Q: What does r2SCAN+rVV10 shifted to the HSE06 gap give for CuI2Br4 (space group P1, triclinic)?
A: The coefficient of direct absorption for 589 nm light is 33 per μm.

Task: estimate the r2SCAN shifted to the HSE06 gap result for Tc2ZnSr6O12 (space group C2/m, monoclinic).
Answer: coefficient of direct absorption for 589 nm light 38 per μm

Task: estimate the r2SCAN shifted to the HSE06 gap result for BaCrOsO6 (space group P312).
Answer: coefficient of direct absorption for 589 nm light 38 per μm

Task: estimate the r2SCAN shifted to the HSE06 gap result for ZnSrF5 (space group C2/c, monoclinic).
Answer: coefficient of direct absorption for 589 nm light 12 per μm

Q: What does r2SCAN shifted to the HSE06 gap give for MoBaNaN3 (space group C2/c, monoclinic)?
A: The coefficient of direct absorption for 589 nm light is 3.2 per μm.

Task: estimate the r2SCAN shifted to the HSE06 gap result for V2ULi2S6 (space group C2/m, monoclinic).
Answer: coefficient of direct absorption for 589 nm light 18 per μm and maximum theoretical PV efficiency for a 0.5-micrometer-thick absorber (direct absorption only) 28.5 %

Q: What does r2SCAN shifted to the HSE06 gap give for BaRuB2O6 (space group R-3, rhombohedral)?
A: The coefficient of direct absorption for 589 nm light is 25 per μm.

Q: What does r2SCAN shifted to the HSE06 gap give for Li2US4 (space group Imma)?
A: The coefficient of direct absorption for 589 nm light is 15 per μm.

Q: What does r2SCAN+rVV10 shifted to the HSE06 gap give for (NH4)2C6O8N6 (space group C2/m, monoclinic)?
A: The coefficient of direct absorption for 589 nm light is 9.8 per μm.

Task: estimate the r2SCAN+U shifted to the HSE06 gap result for IrMnPbO6 (space group P-31c, trigonal).
Answer: coefficient of direct absorption for 589 nm light 23 per μm

Task: estimate the r2SCAN shifted to the HSE06 gap result for RbRhTeO6 (space group P312).
Answer: coefficient of direct absorption for 589 nm light 8.0 per μm

Q: What does r2SCAN+rVV10 shifted to the HSE06 gap give for PdAgCsCl6 (space group P312, trigonal)?
A: The coefficient of direct absorption for 589 nm light is 2.1 per μm.

Q: What does r2SCAN shifted to the HSE06 gap give for Ti2CrTl2S6 (space group P-1, triclinic)?
A: The coefficient of direct absorption for 589 nm light is 8.4 per μm.

Q: What does r2SCAN+rVV10 shifted to the HSE06 gap give for C30H30N6O4 (space group P-1, triclinic)?
A: The coefficient of direct absorption for 589 nm light is 13 per μm.

Q: What does r2SCAN+rVV10 shifted to the HSE06 gap give for KTlCuBr4 (space group P21/m)?
A: The coefficient of direct absorption for 589 nm light is 27 per μm.

Q: What does r2SCAN+rVV10 shifted to the HSE06 gap give for TiCsSe3 (space group P-1, triclinic)?
A: The coefficient of direct absorption for 589 nm light is 8.2 per μm.

Q: What does r2SCAN+rVV10 shifted to the HSE06 gap give for CrHg2Rb2Br4 (space group I4/mmm, tetragonal)?
A: The coefficient of direct absorption for 589 nm light is 3.2 per μm.

Q: What does r2SCAN+rVV10 shifted to the HSE06 gap give for CoSCl (space group Pmmn)?
A: The coefficient of direct absorption for 589 nm light is 50 per μm.

Task: estimate the r2SCAN+U shifted to the HSE06 gap result for RhCo3Ca6O12 (space group P-1, triclinic).
Answer: coefficient of direct absorption for 589 nm light 10 per μm and maximum theoretical PV efficiency for a 0.5-micrometer-thick absorber (direct absorption only) 28.2 %

Task: estimate the r2SCAN+rVV10 shifted to the HSE06 gap result for Rb2P3 (space group Fddd, orthorhombic).
Answer: coefficient of direct absorption for 589 nm light 21 per μm

Task: estimate the r2SCAN shifted to the HSE06 gap result for AgSO4 (space group P-1).
Answer: coefficient of direct absorption for 589 nm light 16 per μm

Task: estimate the r2SCAN+U shifted to the HSE06 gap result for NbV3(PO4)6 (space group P1).
Answer: coefficient of direct absorption for 589 nm light 4.7 per μm

Task: estimate the r2SCAN+rVV10 shifted to the HSE06 gap result for AgSe2O5 (space group C2/c, monoclinic).
Answer: coefficient of direct absorption for 589 nm light 32 per μm

Task: estimate the r2SCAN+rVV10 shifted to the HSE06 gap result for RuCsSe2 (space group C2/c, monoclinic).
Answer: coefficient of direct absorption for 589 nm light 23 per μm